At the G₀W₀@PBEsol level, tetragonal GaSn2Ge2 in I-4 (start: PBEsol) shows a lifetime of electrons at 2 eV by G0W0 from PBEsol of 19.5 fs, an inelastic mean free path of electrons at 2 eV by G0W0 from PBEsol of 12.0 nm, a lifetime of holes at 2 eV by G0W0 from PBEsol of 3.3 fs, an inelastic mean free path of holes at 2 eV by G0W0 from PBEsol of 1.7 nm and an inelastic mean free path of electrons at 5 eV by G0W0 from PBEsol of 1.7 nm. At the r²SCAN+rVV10 level, chalcopyrite AgGaTe2 (temperature: 300) shows a lattice thermal conductivity in its best direction at 300 K by the Boltzmann equation in r2SCAN of 1.60 W/(m K), a mean lattice thermal conductivity with one isotope of each element at 300 K by the Boltzmann equation in r2SCAN of 1.59 W/(m K), a share of the heat-carrying phonons' scattering that is by four-phonon collisions at 300 K by the Boltzmann equation in r2SCAN of 27.0 %, a free path beyond which half of the heat is carried at 300 K by the Boltzmann equation in r2SCAN of 45.0 nm, a lattice thermal conductivity along a at 300 K by the Boltzmann equation in r2SCAN of 1.60 W/(m K) and a lattice thermal conductivity along b at 300 K by the Boltzmann equation in r2SCAN of 1.60 W/(m K). In the lab, it shows a thermal conductivity of 1 W/(m K) (chalcopyrite, 300 K).